compound, symmetry, functional, energy of formation [eV per atom]
C4H6N6S3, "C2/c, No. 15", r²SCAN+D3(BJ), 0.02
Ti5Pd2 intermetallic, "I4/mmm, No. 139", PET-OMat-S (machine-learned potential), -0.27